Simulation summary

| formula | space group | system | method | remark | result | lab value |
|---|---|---|---|---|---|---|
| gallium nitride | - | substitutional C impurity at the N site (CN), 1 in 18 | DFT-r2SCAN | - | calculated widest gap near the Fermi level 2.362 eV; calculated gap between filled and empty levels 0.000 eV | undoped GaN (wurtzite, P63mc): band gap = 3.42 eV (300 K) |
| AlZr(11-20) surface | P-6m2, hexagonal | 10.8 Å film | vdW-DF | - | work function 2.85 eV | - |
| indium(III) oxide | - | (0001) surface slab, about 10 Å thick | HSE06@PBE | - | calculated smallest direct gap 2.812 eV | - |
| 2H-WSSe | P6_3mc, hexagonal | neutral Se vacancy defect (VSe), 24-atom cell, from the pure elements | DFT (LDA) | doubtful: it includes the strain energy of another functional's geometry | formation energy 3.35 eV | - |
| CuCrBr4 | P2/m | sheet, 1 layer | r²SCAN+rVV10 | - | net magnetic moment 0.56 μB per atom | - |
| Ti2VN3(001) surface | I4/mmm, tetragonal | 12.5 Å film | DFT-r2SCAN | - | surface energy 1.16 J/m² | - |
| indium nitride(10-10) surface | - | 6.2 Å film | DFT-r2SCAN | - | surface energy 1.35 J/m² | - |
| ordered InP0.5As0.5(11-20) surface | R3m, rhombohedral | 8.6 Å film | DFT-PBE | - | electron affinity 4.07 eV | - |
| Ga2AlN3 | P3m1, trigonal | substitutional C impurity at the N site (CN) (site 1 of 6), 16.7% C | DFT-PBEsol | doubtful | net spin moment of the cell 0.210 μB; largest spin moment on one atom 0.094 μB | - |
| Y2Sc2InN5 | I4/mmm, tetragonal | - | DFT-PBE | - | lattice constant a 3.359 Å; lattice constant c 23.40 Å; density 5.692 g/cm³; mean distance to the nearest neighbour 2.280 Å; shortest distance between two atoms 2.232 Å | - |
| SnGe2 | P3m1, trigonal | neutral Ge-on-Sn antisite defect (GeSn) (site 2 of 2), 24-atom cell, Sn-rich | r²SCAN+rVV10 | doubtful: it includes the strain energy of another functional's geometry | formation energy -0.04 eV | - |
| Sc3TiN4 | Pm-3m, cubic | neutral Ti vacancy defect (VTi), 32-atom cell | DFT-PBEsol | doubtful: the average over energy may be far from the value at the Fermi level itself, and can even change the other way | density of states within about 0.4 eV of the Fermi level 0.033 states/eV per atom | - |